- monoclinic ordered Zr0.6Ti0.4N (C2/m, monoclinic): PBEsol density of states within about 0.4 eV of the Fermi level 0.370 states/eV per atom
- tetragonal Co3GaZr8 (P422, tetragonal): r²SCAN+rVV10 volume 18.6 Å³ per atom